When BaSi2O2N2 (Pbcn) is calculated with r2SCAN+rVV10, the magnetic moment per atom is 0.00 μB/atom.

When calcite-type FeBO3 (R-3c) is calculated with r2SCANh, the magnetic moment per atom is 0.00 μB/atom.

When PdVTi2 (Fm-3m, no. 225) is calculated with r2SCAN meta-GGA, the magnetic moment per atom is 0.30 μB/atom.

When Hf3PN (Cmcm, no. 63) is calculated with r2SCAN meta-GGA, the magnetic moment per atom is 0.00 μB/atom.

We ran optB86b-vdW on α-GeTe (R3m, no. 160) and found that its magnetic moment per atom is 0.00 μB/atom.

We ran r2SCAN meta-GGA on Gd4O4Se3 (Amm2, no. 38) and found that its magnetic moment per atom is 0.00 μB/atom.

We ran r2SCAN meta-GGA on Sc3Te4 (I4/mmm, no. 139) and found that its magnetic moment per atom is 0.00 μB/atom.

When Pd3K2S4 (Fddd, no. 70) is calculated with r2SCAN meta-GGA, the magnetic moment per atom is 0.00 μB/atom.

We ran DFT (PBEsol) on Nb8Sr2O11 (I4/mmm, no. 139) and found that its magnetic moment per atom is 0.00 μB/atom.

When Zr36TaGe17N18 (P-6m2) is calculated with r2SCAN meta-GGA, the magnetic moment per atom is 0.00 μB/atom.

We ran HSE06 hybrid DFT on Ta12Ag3LiO32 (P222, no. 16) and found that its magnetic moment per atom is 0.00 μB/atom.

When Zr2Mo3Co (P63/mmc) is calculated with r2SCAN meta-GGA, the magnetic moment per atom is 0.00 μB/atom.

When Ti7YSi8O28 (C2, no. 5) is calculated with HSE06 hybrid DFT, the magnetic moment per atom is 0.02 μB/atom.

We ran r2SCAN+rVV10 on BiAgCs2Cl6 double perovskite (Fm-3m, no. 225) and found that its magnetic moment per atom is 0.00 μB/atom.

When Ni2NaSe2 (P-3m1, no. 164) is calculated with r2SCAN meta-GGA (remark: the magnetic order is undecided), the magnetic moment per atom is 0.00 μB/atom.

When ThB2O5 (C2/c, no. 15) is calculated with r2SCAN meta-GGA, the magnetic moment per atom is 0.00 μB/atom.

We ran r2SCANh on Sn16Ti7GeO32 (I222, no. 23) and found that its magnetic moment per atom is 0.00 μB/atom.

When Pb2Rb2O3 (I213, no. 199) is calculated with r2SCAN meta-GGA, the magnetic moment per atom is 0.00 μB/atom.

We ran r2SCAN meta-GGA on Zn16IrSi15O48 (P1) (remark: the magnetic order is undecided) and found that its magnetic moment per atom is 0.01 μB/atom.

We ran PBE0 on orthorhombic perovskite AlScO3 and found that its magnetic moment per atom is 0.00 μB/atom.

When Ag2ZnIn2S5 (Cm) is calculated with r2SCAN+rVV10, the magnetic moment per atom is 0.00 μB/atom.

We ran r2SCAN meta-GGA on Sr2La8GeSi5O26 (P1) and found that its magnetic moment per atom is 0.00 μB/atom.

We ran r2SCAN meta-GGA on Mg4LaSr3 (P4/mmm, no. 123) (remark: the magnetic order is undecided) and found that its magnetic moment per atom is 0.05 μB/atom.

When Cu2AgPSe4 (I-42m, no. 121) is calculated with HSE06 hybrid DFT, the magnetic moment per atom is 0.00 μB/atom.